DFT results

amorphous HfO2 surface with F at an areal density of 6.7 atoms/nm², Xe atom (no bond to the surface) of reacted XeF2 (split into Xe (with no bond to the surface) and 2 × F (on Hf)), coverage 0.84 per nm² / r²SCAN+rVV10 (remark: one small patch, and a learned potential made the glass; the surface is metastable, as it has a lower form; other products may be lower) / height relative to the topmost heavy atom of the surface before adsorption: 0.0 angstrom